Calculated properties

crystal & space group & system & functional & remark & result \\
\hline
rhombohedral RbWF6 & R-3 & fixed RbCrF6 cell & r2SCAN+SOC & doubtful: the cells may be in different spin or electronic states, so their differences needn't come from the stated change & density of states within about 0.2 eV of the Fermi level 1.328 states/eV per atom \\
WRu2Si & P4/mmm & - & DFT-HSE06 & - & density of states within about 0.2 eV of the Fermi level 0.356 states/eV per atom; mean Fermi velocity 7.787 10⁵ m/s \\
CaHfSb2 & R3m & - & HSE12 & - & density of states within about 0.2 eV of the Fermi level 0.158 states/eV per atom; mean Fermi velocity 5.462 10⁵ m/s \\
tetragonal PdNi3Ge2 & P4mm & - & DFT-r2SCAN & - & density of states within about 0.2 eV of the Fermi level 0.192 states/eV per atom; Drude plasma energy (mean over directions) 3.213 eV; Drude plasma energy (in the basal plane) 3.309 eV; Drude plasma energy (along c) 3.010 eV; resistivity times mean free path, ρλ (mean over directions) 26.97 10⁻¹⁶ Ω m²; resistivity times mean free path, ρλ (in the basal plane) 24.60 10⁻¹⁶ Ω m² \\
cubic CoMn7 & Fm-3m & fixed CoNi7 cell & AM05 & - & density of states within about 0.2 eV of the Fermi level 1.347 states/eV per atom; spin polarisation near the Fermi level 2.56 %; largest spin moment on one atom 0.796 μB \\
rhombohedral ordered InP0.75As0.25 & R-3m & - & HSE12s & - & density of states within about 0.2 eV of the Fermi level 0.345 states/eV per atom \\
MAX-phase V2CGe & - & pressurized to 3 GPa & DFT-PBEsol & - & density of states within about 0.2 eV of the Fermi level 0.651 states/eV per atom \\
rhombohedral NbS2 & R-3m & biaxially strained by -0.5% in the (0001) plane & GFN1-xTB (tight binding) & - & density of states within about 0.2 eV of the Fermi level 1.064 states/eV per atom; mean Fermi velocity 2.021 10⁵ m/s; energy relative to the unstrained cell 0.099 meV/atom; mean in-plane stress, positive in tension -0.477 GPa \\
tetragonal LaPdZnGe2 & I-4m2 & +2% biaxial strain parallel to (110), zero out-of-plane strain & DFT-HSE06 & - & density of states within about 0.2 eV of the Fermi level 0.192 states/eV per atom; energy relative to the unstrained cell 10.49 meV/atom; mean in-plane stress, positive in tension 4.148 GPa \\
trigonal SnGeSi & P-3m1 & biaxially strained by +1.5% in the (0001) plane & DFT-PBEsol & - & density of states within about 0.2 eV of the Fermi level 0.050 states/eV per atom; energy relative to the unstrained cell 4.633 meV/atom; mean in-plane stress, positive in tension 2.017 GPa \\
trigonal Nb2SnS2Se4 & P3m1 & - & r2SCAN+D3(BJ)-ATM & - & density of states within about 0.2 eV of the Fermi level 0.489 states/eV per atom \\
GdNiAs & P63/mmc & on the lattice of LaNiAs & PBEsol+SOC & - & density of states within about 0.2 eV of the Fermi level 0.565 states/eV per atom; largest spin moment on one atom 6.767 μB; largest orbital moment on one atom, in size 0.061 μB \\
rhombohedral BaCuInSn & R3m & fixed BaPdInSn cell & DFT-r2SCAN & - & density of states within about 0.2 eV of the Fermi level 0.449 states/eV per atom; mean Fermi velocity 3.926 10⁵ m/s; Drude plasma energy (mean over directions) 2.777 eV; Drude plasma energy (in the basal plane) 3.032 eV; Drude plasma energy (along c) 2.181 eV; resistivity times mean free path, ρλ (mean over directions) 34.88 10⁻¹⁶ Ω m² \\
orthorhombic La2AuAg3 & Pmm2 & pressurized to 2 GPa & DFT-HSE06 & - & density of states within about 0.2 eV of the Fermi level 0.640 states/eV per atom \\
W3Mo3Al2 & Pmm2 & - & TM & - & density of states within about 0.2 eV of the Fermi level 0.440 states/eV per atom \\
orthorhombic ScHf4Ti & Amm2 & biaxially strained by +2.4% in the (100) plane & TM & - & density of states within about 0.2 eV of the Fermi level 0.739 states/eV per atom; energy relative to the unstrained cell 14.48 meV/atom; mean in-plane stress, positive in tension 4.641 GPa \\